Formula & Symmetry & Functional & Remark & Result \\
\hline
SiGe₃C & Imm2, orthorhombic & MACE-MPA-0 (machine-learned potential) & - & shear modulus (Hill average) 36.32 GPa; Young's modulus (Hill average) 96.49 GPa; Poisson's ratio (Hill average) 0.328; Vickers hardness (empirical estimate) 5.485 GPa; longitudinal speed of sound in a polycrystal 5.384 km/s; transverse speed of sound in a polycrystal 2.722 km/s \\
CdMnMg₂SeTe₃ & Pm, monoclinic & hybrid DFT (HSE06) & not the ground state & density 4.398 g/cm³; mean distance to the nearest neighbour 2.695 Å; lattice constant a 7.318 Å; lattice constant b 4.493 Å; lattice constant c 7.782 Å; β of the conventional cell 90.17 ° \\